Crystal, System, Functional, Remark, Harmonic wavenumber [cm-1]
α-cristobalite SiO2(101) with 4.9 single silanols per nm², "band of the O-H stretch of weakly hydrogen-bonded OH bonded to Si (the lower in wavenumber of 2 such; one mode per cell) at the reacting site before the step O-SiMe3* + AlMe2(OiPr) → O-AlMe(OiPr)* + SiMe4 (earlier: SiMe3(NMe2) binds at O-H and loses NMe2 as HNMe2), 1.6 nm² cell", DFT-PBEsol, such values missed their lab check in r2SCAN+rVV10, 3491